Computed values

[DFT (LDA)] Co1 Ge2 Ir1 (Fm-3m) (remark: doubtful: it includes the strain energy of another functional's geometry): formation energy from the elements = 0.0 eV/atom
[DFT-PBEsol] Cu1 Zn6 Zr2 (P-3m1) (remark: without LO-TO splitting): highest-frequency Γ mode without LO–TO splitting = 272 cm⁻¹
[HSEsol] Cr1 Ir5 Ti6 (Cmmm): calculated bandgap energy = 0.0 eV
[HSE12s] Bi1 Br6 Cs1 Ge1 (P312), (11-20) surface plane, 7.3 Å film (remark: doubtful: it includes the strain energy of another functional's geometry): specific surface energy = 0.1 J m-2
[DFT-HSE06] Ag1 Ca1 Ga1 Mg1 (F-43m), (1 1 0) surface plane, 12.2 Å film: density of states N(E) averaged over approximately EF ± 0.2 eV = 0.408 states/eV per atom
[DFT-r2SCAN] Pd8InSn2 (Immm), (001) surface, 6.1 Å film: density of states N(E) averaged over approximately EF ± 0.2 eV = 0.608 states/eV per atom
[AM05] Mo1 Nb1 Si1 (P-62m): density of states N(E) averaged over approximately EF ± 0.4 eV = 0.434 states/eV per atom
[PET-OMat-S (machine-learned potential)] Cd2 O5 Zn3 (R-3m), substitutional indium on the cadmium site (In_Cd), 1 in 8: substitution energy E_sub = -0.4 eV
[DFT (LDA)] Ag2 Au4 Cd3 (C2/m) (remark: doubtful: it includes the strain energy of another functional's geometry): formation energy from the elements = -0.1 eV/atom
[SevenNet-0 (machine-learned potential)] La3 Ni1 Pd2 Sn3 (P-62m): elastic stiffness constant C44 = 16.98 GPa, polycrystalline Poisson's ratio ν (Hill average) = 0.409, longitudinal sound velocity vl (polycrystalline) = 3.595 km s⁻¹, isotropic aggregate VS = 1.407 km s⁻¹, θD from the mean sound velocity = 165.5 K
[vdW-DF3-opt2] LiCN4H2O, substitutional silicon on the carbon site (Si_C) in a sheet, 1 in 4 (remark: doubtful): ionisation energy = 5.5 eV
[DFT-r2SCAN] Ca1 F6 Mn1 (P312), neutral manganese self-interstitial (Mn_i), 24-atom cell: total spin moment ms of the cell = 16 μ_B, maximum atom-resolved spin moment = 4.117 μ_B
[DFT-HSE06] stannite Cu2HgSiTe4 (I-42m), substitutional titanium on the mercury site (Ti_Hg), 1 in 4 (remark: doubtful): calculated largest gap near EF = 0.662 eV
[DFT (LDA)] Ge4 S1 Se3, two-dimensional crystal: ionisation energy = 4.6 eV
[mBEEF] Se8 V9 (P1), substitutional bismuth on the selenium site (Bi_Se) (site 2 of 8), 1 in 16: density of states N(E) averaged over approximately EF ± 0.4 eV = 0.627 states/eV per atom
[r²SCAN+D3(BJ)-ATM] K2HfTaO6 (Fm-3m), neutral K vacancy, 40-atom cell: density of states N(E) averaged over approximately EF ± 0.4 eV = 0.567 states/eV per atom
[MACE-MPA-0 (machine-learned potential)] Ag1 Au2 Mg3 Pt2 (R-3m): formation energy from the elements = -0.4 eV/atom
[PBEsol+DMFT] Fe1 In1 Pd6 (P4/mmm), substitutional zinc on the indium site (Zn_In), 1 in 4: maximum PM-phase persistent d-shell moment = 2.947 μ_B, maximum short-time (τ = 0) d-shell moment = 3.064 μ_B
[DFT-PBEsol] Ba2 Cd1 Sb2 (Cmc21), (1 0 0) surface plane, 4.9 Å film: electron affinity = 1.6 eV
[HSEsol] Ti1 V2 (I4/mmm), (1 1 0) surface plane, 4.3 Å film: density of states N(E) averaged over approximately EF ± 0.2 eV = 1.066 states/eV per atom
[DFT-PBEsol] NpGe3 (P4/mmm), neutral Np vacancy, 32-atom cell: average outward movement of the atoms coordinating the defect site = -0.119 Å, greatest distance moved by any host atom = 0.124 Å
[DFT-PBEsol] Ca1 Ga1 Pt1 (P-6m2): density of states N(E) averaged over approximately EF ± 0.4 eV = 0.547 states/eV per atom
[PET-OMat-S+D3(BJ) (machine-learned potential)] Bi5 Sb1 Se2 Te7 (P1), neutral bismuth vacancy (V_Bi) (site 2 of 5), 30-atom cell, from the pure elements: formation enthalpy = 2.0 eV
[DFT-r2SCAN] S4 Ta3 (P63/m): density of states N(E) averaged over approximately EF ± 0.4 eV = 0.372 states/eV per atom
[DFT-r2SCAN] Nb8Mo (I4/mmm): lattice parameter a = 9.872 Å, c lattice constant = 3.273 Å, volumetric mass density = 8.739 g/cm3, average nearest-neighbor distance = 2.818 Å, shortest interatomic distance = 2.798 Å
[DFT-r2SCAN] C5 Nb1 Ta4, (001) slab, about 9 Å thick, with V for the outermost Ta: density of states N(E) averaged over approximately EF ± 0.2 eV = 0.534 states/eV per atom
[GAM] ZnAl2Se4 (Fd-3m): bulk modulus B = 57 GPa; vs experiment: ZnAl2Se4 (defect chalcopyrite, I-4): bulk modulus = 43.7 GPa (second-order Birch-Murnaghan fit, high-pressure X-ray diffraction)
[PET-OMat-S (machine-learned potential)] Hf3 Pb1 (Pm-3m): atomic volume = 22 Å³ per atom
[DFT-HSE06] vanadyl molybdate (VMoO5) (P4/n), substitutional antimony on the vanadium site (Sb_V), 1 in 4 (remark: doubtful): calculated largest gap near EF = 1.112 eV; vs experiment: undoped VMoO5 (P4/n): optical gap = 0.9 eV (direct allowed extrapolation, lower of two edges, photoacoustic spectroscopy)
[DFT (LDA)] HfTaV2S8 (P2/m): total magnetic moment per atom = 0.2 Bohr magnetons per atom
[DFT (LDA)] Al3 As3 In2 P2 (C2): calculated largest gap near EF = 1.190 eV, calculated HOMO-LUMO gap = 1.190 eV
[DFT-PBEsol] Ba1 Nb1 O3 (P63/mmc), substitutional vanadium on the niobium site, 1 in 8 (remark: doubtful): substitution energy E_sub = 0.0 eV